Calculated properties

La3YLu2Sb3Bi3 (Cm, #8) by AM05 (remark: doubtful: it includes the strain energy of another functional's geometry) => mixing energy relative to LaYSbBi and LaLuSbBi in the R3m structure 0.916 meV per atom